Crystal & Space group & Case & Theory & Remark & Result \\
\hline
Pd6Ge2Sb & P-62m & - & DFT (PBEsol) & - & bulk modulus B0 166 GPa \\
BaAl2O4 & P6322 & H substituting for O (5-fold site), 1 in 24 & vdW-DF2 & doubtful: it includes the strain energy of another functional's geometry & ΔE_sub 6.84 eV \\
RhNi3Al4 & P4/mmm & - & r2SCAN+SOC & - & density of states within about 0.4 eV of the Fermi energy 0.403 states/eV per atom \\
Sr3In3Sn2GeH3 & R3 & - & DFT (r2SCAN) & - & directional harmonic mean hole mass ⟨1/mh*⟩⁻¹ 0.108 m_e; Hill shear modulus 29.26 GPa; E_Hill 71.02 GPa; E_mix (ref. SrInGeH and SrInSnH, both P3m1) 1.846 meV atom⁻¹; Voigt-Reuss-Hill Poisson ratio ν_VRH 0.214; longitudinal sound velocity vl (polycrystalline) 3.879 km/s \\
Au4Bi4O4SeS3 & Imm2 & - & DFT (r2SCAN) & - & computed bandgap 0.00 eV \\
Zr6N2O & Pnnm & neutral O vacancy (V(O)), supercell size: 36 atoms & DFT (r2SCAN) & - & mean outward displacement of first-shell atoms from the defect site 0.052 angstrom; maximum host-atom displacement 0.068 angstrom \\
CdHg2Zn2Se5 & Cm & - & DFT (PBEsol) & - & computed energy gap between occupied and unoccupied states 0.000 eV \\
ullmannite-type IrSbSe & - & Ru at the Ir position (Ru(Ir)), 1/8 substitution & r2SCAN+rVV10 & doubtful: it includes the strain energy of another functional's geometry & ΔE_sub 1.09 eV \\